DFT results

With r2SCAN+SOC, we obtain for Zn2NBr in Pna21 an energy separation of the spin-split valence bands of 0.00 meV and a conduction-band spin splitting of 0.00 meV.
Calculations on Cs2PdPo2 in Immm with r2SCAN+SOC yield an energy separation of the spin-split valence bands of 0.00 meV, a valence-band spin-splitting constant of 0.00 eV Å, a conduction-band spin splitting of 0.00 meV and a coefficient α of the linear-in-k spin splitting in the conduction band of 0.00 eV Å.
Calculations on C₁₀H₈Br₂N₂Zn in P1̄ with r2SCAN+SOC yield an energy separation of the spin-split valence bands of 0.00 meV, a valence-band spin-splitting constant of 0.00 eV Å, a conduction-band spin splitting of 0.00 meV and a coefficient α of the linear-in-k spin splitting in the conduction band of 0.00 eV Å.
Calculations on YScCF₂ in P3m1 with r2SCAN+SOC yield an energy separation of the spin-split valence bands of 0.00 meV and a conduction-band spin splitting of 0.00 meV.
With r2SCAN+SOC, we obtain for AgSbSe2 in C2/c an energy separation of the spin-split valence bands of 0.00 meV, a valence-band spin-splitting constant of 0.00 eV Å, a conduction-band spin splitting of 0.00 meV and a coefficient α of the linear-in-k spin splitting in the conduction band of 0.00 eV Å.
Calculations on Na₂GeTeO₆ in P3̄1c with r2SCAN+SOC yield an energy separation of the spin-split valence bands of 0.00 meV, a valence-band spin-splitting constant of 0.00 eV Å, a conduction-band spin splitting of 0.00 meV and a coefficient α of the linear-in-k spin splitting in the conduction band of 0.00 eV Å.
With r2SCAN+SOC, we obtain for SrCa₂WN₄ in Pbca an energy separation of the spin-split valence bands of 0.00 meV, a valence-band spin-splitting constant of 0.00 eV Å, a conduction-band spin splitting of 0.00 meV and a coefficient α of the linear-in-k spin splitting in the conduction band of 0.00 eV Å.
Calculations on MgPtF6 in R-3 with r2SCAN+SOC yield an energy separation of the spin-split valence bands of 0.00 meV, a valence-band spin-splitting constant of 0.00 eV Å, a conduction-band spin splitting of 0.00 meV and a coefficient α of the linear-in-k spin splitting in the conduction band of 0.00 eV Å.
Calculations on NaTl2RhCl6 in Fm-3m with r2SCAN+SOC yield an energy separation of the spin-split valence bands of 0.00 meV, a valence-band spin-splitting constant of 0.00 eV Å, a conduction-band spin splitting of 0.00 meV and a coefficient α of the linear-in-k spin splitting in the conduction band of 0.00 eV Å.
With r2SCAN+SOC, we obtain for CsKCrO₄ in P2₁/m an energy separation of the spin-split valence bands of 0.00 meV, a valence-band spin-splitting constant of 0.00 eV Å, a conduction-band spin splitting of 0.00 meV and a coefficient α of the linear-in-k spin splitting in the conduction band of 0.00 eV Å.
With r2SCAN+SOC, we obtain for Y₂PoSe₂ in Immm an energy separation of the spin-split valence bands of 0.00 meV, a valence-band spin-splitting constant of 0.00 eV Å, a conduction-band spin splitting of 0.00 meV and a coefficient α of the linear-in-k spin splitting in the conduction band of 0.00 eV Å.
With r2SCAN+SOC, we obtain for Y(CN₂)F in P2₁/m an energy separation of the spin-split valence bands of 0.00 meV, a valence-band spin-splitting constant of 0.00 eV Å, a conduction-band spin splitting of 0.00 meV and a coefficient α of the linear-in-k spin splitting in the conduction band of 0.00 eV Å.
Calculations on Li₂Pt(OH)₆ in P2₁/c with r2SCAN+SOC yield an energy separation of the spin-split valence bands of 0.00 meV, a valence-band spin-splitting constant of 0.00 eV Å, a conduction-band spin splitting of 0.00 meV and a coefficient α of the linear-in-k spin splitting in the conduction band of 0.00 eV Å.
With r2SCAN+SOC, we obtain for Na6CdBr2Cl6 in Fm-3m an energy separation of the spin-split valence bands of 0.00 meV, a valence-band spin-splitting constant of 0.00 eV Å, a conduction-band spin splitting of 0.00 meV and a coefficient α of the linear-in-k spin splitting in the conduction band of 0.00 eV Å.
With r2SCAN+SOC, we obtain for RbBa₂ReO₆ in P2₁/c an energy separation of the spin-split valence bands of 0.00 meV, a valence-band spin-splitting constant of 0.00 eV Å, a conduction-band spin splitting of 0.00 meV and a coefficient α of the linear-in-k spin splitting in the conduction band of 0.00 eV Å.
With r2SCAN+SOC, we obtain for CsRe₃O₆F₁₀ in P1̄ an energy separation of the spin-split valence bands of 0.00 meV, a valence-band spin-splitting constant of 0.00 eV Å, a conduction-band spin splitting of 0.00 meV and a coefficient α of the linear-in-k spin splitting in the conduction band of 0.00 eV Å.
Calculations on CaYSe2F in P4/nmm with r2SCAN+SOC yield an energy separation of the spin-split valence bands of 0.00 meV, a valence-band spin-splitting constant of 0.00 eV Å, a conduction-band spin splitting of 0.00 meV and a coefficient α of the linear-in-k spin splitting in the conduction band of 0.00 eV Å.
Calculations on wurtzite MgTe in P6₃mc with r2SCAN+SOC yield an energy separation of the spin-split valence bands of 1 meV and a conduction-band spin splitting of 0.00 meV.
With r2SCAN+SOC, we obtain for AgSbS₂ in Pnma an energy separation of the spin-split valence bands of 0.00 meV, a valence-band spin-splitting constant of 0.00 eV Å, a conduction-band spin splitting of 0.00 meV and a coefficient α of the linear-in-k spin splitting in the conduction band of 0.00 eV Å.
Calculations on Na₂Ca₃Br₈ in C2/m with r2SCAN+SOC yield an energy separation of the spin-split valence bands of 0.00 meV, a valence-band spin-splitting constant of 0.00 eV Å, a conduction-band spin splitting of 0.00 meV and a coefficient α of the linear-in-k spin splitting in the conduction band of 0.00 eV Å.
With r2SCAN+SOC, we obtain for Ga₂TeS₂ in I4₁md an energy separation of the spin-split valence bands of 0.00 meV, a valence-band spin-splitting constant of 0.05 eV Å, a conduction-band spin splitting of 1 meV and a coefficient α of the linear-in-k spin splitting in the conduction band of 0.13 eV Å.
With r2SCAN+SOC, we obtain for CaUMo₄O₁₆ in P2/c an energy separation of the spin-split valence bands of 0.00 meV, a valence-band spin-splitting constant of 0.00 eV Å, a conduction-band spin splitting of 0.00 meV and a coefficient α of the linear-in-k spin splitting in the conduction band of 0.00 eV Å.
With r2SCAN+SOC, we obtain for CaAu₂SiTe₄ in I222 an energy separation of the spin-split valence bands of 57 meV, a valence-band spin-splitting constant of 0.42 eV Å, a conduction-band spin splitting of 0.00 meV and a coefficient α of the linear-in-k spin splitting in the conduction band of 0.06 eV Å.
Calculations on C₁₇H₁₆N₂S in P1̄ with r2SCAN+SOC yield an energy separation of the spin-split valence bands of 0.00 meV, a valence-band spin-splitting constant of 0.00 eV Å, a conduction-band spin splitting of 0.00 meV and a coefficient α of the linear-in-k spin splitting in the conduction band of 0.00 eV Å.
Calculations on C₉H₂₂ClNO₆ in P1̄ with r2SCAN+SOC yield an energy separation of the spin-split valence bands of 0.00 meV, a valence-band spin-splitting constant of 0.00 eV Å, a conduction-band spin splitting of 0.00 meV and a coefficient α of the linear-in-k spin splitting in the conduction band of 0.00 eV Å.
With r2SCAN+SOC, we obtain for Rb₂AuGaH₆ in Cm an energy separation of the spin-split valence bands of 19 meV and a conduction-band spin splitting of 170 meV.
With r2SCAN+SOC, we obtain for (C8H6O4)(C4H4N2) in P-1 an energy separation of the spin-split valence bands of 0.00 meV, a valence-band spin-splitting constant of 0.00 eV Å, a conduction-band spin splitting of 0.00 meV and a coefficient α of the linear-in-k spin splitting in the conduction band of 0.00 eV Å.
Calculations on Li3GaF6 in Pna21 with r2SCAN+SOC yield an energy separation of the spin-split valence bands of 0.00 meV and a conduction-band spin splitting of 0.00 meV.
Calculations on KPtPS₄ in I4/mcm with r2SCAN+SOC yield an energy separation of the spin-split valence bands of 0.00 meV, a valence-band spin-splitting constant of 0.00 eV Å, a conduction-band spin splitting of 0.00 meV and a coefficient α of the linear-in-k spin splitting in the conduction band of 0.00 eV Å.
Calculations on CsRb3Tl2Br6 in C2/m with r2SCAN+SOC yield an energy separation of the spin-split valence bands of 0.00 meV, a valence-band spin-splitting constant of 0.00 eV Å, a conduction-band spin splitting of 0.00 meV and a coefficient α of the linear-in-k spin splitting in the conduction band of 0.00 eV Å.
Calculations on CsBC₄N₄ in I4₁/a with r2SCAN+SOC yield an energy separation of the spin-split valence bands of 0.00 meV, a valence-band spin-splitting constant of 0.00 eV Å, a conduction-band spin splitting of 0.00 meV and a coefficient α of the linear-in-k spin splitting in the conduction band of 0.00 eV Å.
With r2SCAN+SOC, we obtain for RbTlSiTe2S in C2/m an energy separation of the spin-split valence bands of 0.00 meV, a valence-band spin-splitting constant of 0.00 eV Å, a conduction-band spin splitting of 0.00 meV and a coefficient α of the linear-in-k spin splitting in the conduction band of 0.00 eV Å.